First-principles data

We ran HSE06 hybrid DFT on missing O atom with H added, near the boundary of amorphous Al2O3 on amorphous In3GaZn2O8 (2.6 Å deep in a-In3GaZn2O8, measured from interface 1) (remark: one site in one model; one charge is only metastable; the passivant doesn't stay bonded at the defect; includes a wider rearrangement of the stack; its depth differs with its charge; this method missed its lab check) and found that its (+3/+2) charge transition level above the VBM of amorphous In3GaZn2O8 is 3.30 eV.
We ran r²SCAN+rVV10 on the etch step *IrCl3 + *Cl → IrCl4(g) (the Ir is an adatom, and takes Cl from the terrace) on Cl-covered Ir(111) (3.9 Cl atoms per nm² on the terrace) (1.02 nm² surface cell) (remark: not checked against measurements) and found that its activation energy barrier is 0.43 eV and its transition-state energy relative to the adsorbed products is 0.11 eV.
When the reaction O-H* + MoCl5 → O-MoCl4* + HCl at a full inhibitor layer of isopropanol (bound by iPrOH + OH* → C3H7O* + H2O; 3.6 per nm²), less one molecule per cell, on amorphous Al2O3 with 7.2 OH per nm² (1.11 nm² cell) is calculated with r²SCAN+rVV10 (remark: one patch of a glass that a learned potential made; the slab has a lower form), the transition-state Bader charge of the reacting O atom is -1.26 e, the transition-state Bader charge of the reacting H atom is 0.49 e, the transition-state Bader charge of the reacting Mo atom is 2.19 e and the transition-state Bader charge of the reacting Cl atom is -0.49 e.
We ran ωB97M-V//PBE0-D3(BJ) on the gas-phase reaction Ti(OiPr)4 + NH3 → Ti(NH2)(OiPr)3 + iPrOH (remark: not checked against measurements) and found that its reaction enthalpy ΔHr at T = 298 K is 73.3 kJ mol⁻¹, its ΔGr at 298 K and 1 bar is 57 kJ mol⁻¹, its ΔGr at 500 K and 1 bar is 43 kJ mol⁻¹ and its ΔGr at 700 K and 1 bar is 28 kJ mol⁻¹.
We ran CCSD(T)//ωB97X-D3(BJ) on gaseous Al(OMe)3 (name: trimethoxoaluminium) (remark: not checked against measurements) and found that its vertical ionization potential is 10.58 eV and its adiabatic ionisation energy to the rearranged cation is 9.05 eV.
We ran ωB97M-V//r²SCAN+rVV10 on the reaction In* + 3 F* + 3 Sn(acac)2(g) → In vacancy + In(acac)3(g) + 3 SnF(acac)(g) at a top In atom (originally bonded to 6 F) on InF3(01-12) (1.17 nm² cell) (remark: r2SCAN+rVV10 missed its lab check on which materials etch) and found that its energy change of the overall reaction per etched atom is 2.64 eV.
We ran r²SCAN+rVV10 on (1-ethyl-1,4-cyclohexadiene)(ethylbenzene)ruthenium adsorbed on a full inhibitor layer of trimethoxy(propyl)silane (bound by Si(nPr)(OMe)3 + H* → SiC5H13O2* + CH4O; 2.8 per nm²), less one molecule per cell, on amorphous SiO2 with 4.1×10¹⁴ OH/cm² (1.45 nm² supercell) (remark: one patch of a glass that a learned potential made; the slab has a lower form) and found that its shortest adsorbate–surface H–O distance (H of the adsorbate, O of the surface) is 2.41 Å, its Δz of the precursor's Ru from the undisturbed layer's top heavy atom, positive above it is 0.2 Å and its Bader net charge of the adsorbate is 0.02 e.
When the gas-phase protolysis Co(acac)2 + N2H4 → Co(NH2NH)(acac) + Hacac (Hacac: acetylacetone (enol), acac: acetylacetonate) is calculated with ωB97X-D3(BJ), the internuclear separation of the reacting Co–O bond in the first reactant is 1.95 Å, the Co-O Mayer BO (reacting bond, reactant 1) is 0.97, the Hirshfeld stockholder charge of the first reactant's cobalt atom is 0.43 e, the length of the reacting H–N bond in the second reactant is 1.02 Å and the Mayer bond order of the second reactant's reacting hydrogen–nitrogen bond is 0.99.
When an O atom (bonded to 1 In and 3 Zn; 3.99 Å from the defect) at an O vacancy holding one H (charge -1; as H on metal; the missing O was bonded to 4 Zn; nearest metals Zn at 1.8 Å, Zn at 1.9 Å, Zn at 2.2 Å, Zn at 2.8 Å and Zn at 3.4 Å) in amorphous indium-zinc oxide (1:5 In:Zn) is calculated with r2SCAN meta-GGA (remark: not checked against measurements; a learned potential made the glass; it may ionize in a larger cell; metals trap two of the electrons, and in HSE06 such forms are almost never as stable as charge +1; without the cell's charged background, about 0.2 eV higher per unit of positive charge; with the core hole its sign may differ), the initial-state O 1s core-level binding energy shift relative to the O average in the defect-free film is 0.09 eV and the initial-state contribution to the O 1s binding energy shift, referenced to the same atom with no defect present is 0.15 eV.
We ran r²SCAN on HSE06 geometries on the point defect C_{i} in m-zirconium oxide (charge +3, spin 1/2, about C1 symmetry, nucleus: O with 1 C at 1.35 Å and 3 Zr at 2.25 to 2.43 Å, 1.35 Å from the atom with the most spin) (remark: this charge is never the stable one; in a test radical the isotropic part was over 25% off the all-electron value) and found that its isotropic hyperfine parameter a for ¹⁷O is -32.3 MHz and its anisotropic part b of the ¹⁷O hyperfine interaction (A∥ = a_iso + 2b) is -16.6 MHz.
When a free-standing (10-10) film of 6 cation layers cut from wurtzite (P63mc) ZnO (2×1 cell, with 2 NH3 taken up on each face per 34 Å² cell) is calculated with r²SCAN+rVV10 (remark: not checked against measurements), the average cation Bader charge in cation layer 1 from the surface (averaged over both surfaces) is 1.25 e, the average cation Bader charge in cation layer 2 from the surface (averaged over both surfaces) is 1.27 e and the average cation Bader charge in cation layer 3 from the surface (averaged over both surfaces) is 1.27 e.
We ran binary-encounter-Bethe (BEB) theory on Hartree-Fock orbitals with an ωB97M-V threshold on gaseous SiI2 (name: diiodosilylene) (remark: not checked against measurements) and found that its total ionization cross section at an incident electron energy of 10 eV is 0.308 Å², its total ionization cross section at an incident electron energy of 12 eV is 1.73 Å², its total ionization cross section at an incident electron energy of 15 eV is 4.63 Å², its total ionization cross section at an incident electron energy of 20 eV is 8.32 Å², its total ionization cross section at an incident electron energy of 30 eV is 12.2 Å² and its total ionization cross section at an incident electron energy of 50 eV is 14.1 Å².
We ran LAK + Landauer transport on Si substituting for Ru at the Σ3 (112)[1-10] symmetric tilt grain boundary in CsCl-type RuAl (2.29 solute atoms per nm²) (remark: the same calculation in r2SCAN missed its lab check on pure metals' clean boundaries; may not be converged) and found that its solute contribution to the specific grain boundary resistance is 0.549 fΩ m², its Sharvin-corrected specific resistance is 1.25 fΩ m², its average electron reflection coefficient is 63.0 % and its Landauer conductance divided by cross-sectional area is 0.5054 ×10¹⁵ S/m².
We ran RPBE//rev-vdW-DF2 on Rh(CH2CHCCH2)Cp adsorbed on Rh(111) (remark: the same calculation in rev-vdW-DF2 missed its lab check) and found that its formation energy referenced to solid Rh and gas-phase CH4 and H2 is 10.96 eV.
When Gd-doped wurtzite AlN with Gd on 16.7% of cation sites ((0001) film, biaxial strain ε = +1%, one Al40Gd8N48 quasirandom cell, no domain walls) is calculated with r²SCAN+rVV10, the clamped-ion piezoelectric coefficient e33 is -0.48 C m⁻², the e33 − e33^(0), with e33^(0) the clamped-ion term is 2.26 C m⁻² and the clamped-ion component C33 of the elastic tensor is 398 GPa.
We ran RPBE//rev-vdW-DF2 on the dissociation of adsorbed CH3CH2C into adsorbed CH3CHC and H on Mo/Si-terminated tetragonal MoSi2(110) and found that its forward activation barrier from the adsorbed reactant is 0.73 eV.